Computed values

Within r²SCAN on r²SCAN+rVV10 geometries, a surface W atom (bonded to 10 W, and to C and O of the adsorbate; 0.1 Å above the adsorbate-free surface's top heavy atom; one of 6 alike) beside the adsorbed product of the step CCTBA → CO* + C11H10Co2O5* (CCTBA dissociates at its Co-C bond) on clean W(110) surface (θ = 0.88 nm⁻²) (remark: the product may have lower forms) is found to have a Bader atomic charge q(W) in the electronic ground state of 0.38 e, an atoms-in-molecules (AIM) charge on W with the core vacancy present and its charge counted of -0.19 e and a difference between the highest and lowest initial-state W 4f7/2 shifts of like atoms of 0.30 eV.

Within r²SCAN on r²SCAN+rVV10 geometries, a W atom (in Cl2OW; bonded to O and 2 Cl, and to 2 O of the surface) of reacted WOCl4 (split into Cl2OW (on Al and O) and 2 × Cl (on Al)) on clean (0001) face of Al2O3 in the alpha phase (θ = 0.73 nm⁻²) (remark: other products may be lower) is found to have a Bader atomic charge q(W) in the electronic ground state of 2.74 e.

Within r²SCAN on r²SCAN+rVV10 geometries, a W atom (in F5W; bonded to 5 F, and to O of the surface) of the adsorbed product of the step O-H* + WF6 → O-WF5* + HF on hydroxylated α-quartz SiO2(10-10) with 7.6 vicinal silanol groups per nm² (θ = 0.76 nm⁻²) (remark: the product may have lower forms) is found to have a Bader atomic charge q(W) in the electronic ground state of 3.38 e.

Within r2SCAN, vacancy-mediated migration of tungsten in nickel silicide Ni3Si (Pm-3m) (Ni-site substitutional–vacancy pair, vacancy also on the Ni site) is found to have a Bader charge of W in the lowest-energy configuration of 0.61 e, a magnetic moment of W in the lowest-energy state of 0 μ_B, a relaxation volume Ω_rel of the lowest-energy state of 3.7 Å^3, a d_min(W-Ni) in the lowest-energy configuration of 2.44 Å and a d_min(W-Si) in the lowest-energy configuration of 2.50 Å.